First-principles data

Task: estimate the r2SCAN+rVV10 result for amorphous Si65N29O6 at 2.577 g/cm³ (remark: a learned potential made the glass).
Answer: E-modulus 151.238 GPa, mean number of nearest neighbours 3.553, mean bond length ⟨d⟩ 2.014 Å, ΔEf -0.623 eV/atom and calculated pressure -0.175 GPa

Q: What does r2SCAN+rVV10 give for amorphous B79H21 at 2.134 g/cm³ (remark: a learned potential made the glass)?
A: The E-modulus is 286.288 GPa, the mean number of nearest neighbours is 6.151, the mean bond length ⟨d⟩ is 1.769 Å, the ΔEf is 0.114 eV/atom and the calculated pressure is 7.700 GPa.

Q: What does r2SCAN+rVV10 give for a-B-Si-N-H (18 at.% Si, 12 at.% N and 11 at.% H, balance B, 2.339 g/cm3) (remark: a learned potential made the glass)?
A: The E-modulus is 219.632 GPa, the mean number of nearest neighbours is 4.883, the mean bond length ⟨d⟩ is 1.826 Å, the ΔEf is -0.044 eV/atom and the calculated pressure is -0.698 GPa.

Q: What does r2SCAN+rVV10 give for a-Si-H (44 at.% H, balance Si, 1.927 g/cm3) (remark: a learned potential made the glass)?
A: The E-modulus is 61.089 GPa, the mean number of nearest neighbours is 3.996, the mean bond length ⟨d⟩ is 2.327 Å, the ΔEf is 0.182 eV/atom and the calculated pressure is 3.218 GPa.

Q: What does r2SCAN+rVV10 give for a-B0.61N0.39 (2.630 g/cm3) (remark: a learned potential made the glass)?
A: The E-modulus is 351.196 GPa, the mean number of nearest neighbours is 3.765, the mean bond length ⟨d⟩ is 1.575 Å, the ΔEf is -0.644 eV/atom and the calculated pressure is 2.295 GPa.

Task: estimate the r2SCAN+rVV10 result for amorphous C40Si39H21 at 2.234 g/cm³ (remark: a learned potential made the glass).
Answer: E-modulus 165.580 GPa, mean bond length ⟨d⟩ 1.924 Å, ΔEf 0.115 eV/atom and calculated pressure -7.286 GPa

Q: What does r2SCAN+rVV10 give for a-C-H (8 at.% H, balance C, 2.259 g/cm3) (remark: a learned potential made the glass)?
A: The E-modulus is 276.557 GPa, the mean number of nearest neighbours is 3.119, the mean bond length ⟨d⟩ is 1.440 Å, the ΔEf is 0.501 eV/atom and the calculated pressure is 1.779 GPa.

Q: What does r2SCAN+rVV10 give for a-C-H-Si (31 at.% H and 12 at.% Si, balance C, 1.929 g/cm3) (remark: a learned potential made the glass)?
A: The E-modulus is 112.826 GPa, the mean number of nearest neighbours is 3.428, the mean bond length ⟨d⟩ is 1.635 Å, the ΔEf is 0.214 eV/atom and the calculated pressure is 2.130 GPa.